With LDA, we obtain for Mo2TaNbO8 [Cmm2] (-4.5% biaxial strain in the (001) plane) a mean atomic volume of 10.8 Å^3/atom.

Calculations on YbGeP₂ [P3m1] (under 1 GPa pressure) with GGA-PBEsol yield a (V − V_0)/V_0 of -3.795 %.

Calculations on the indium aluminum nitride InAlN₂ [P3m1] (+2% (0001) biaxial strain, out-of-plane dimension fixed) with HSEsol yield a theoretical energy gap of 1.83 eV. In the lab, Al0.5In0.5N (alloy, wurtzite, P63mc) shows an optical gap of 2.56 eV (film, sputtered on sapphire, degenerate n-type 10^20-10^21 cm-3, Burstein-Moss shifted).

With PET-OMat-S (machine-learned potential), we obtain for intermetallic FeCo₂Ni [P2/m] (remark: without LO-TO splitting) a highest optical phonon frequency at Γ of 294 cm-1.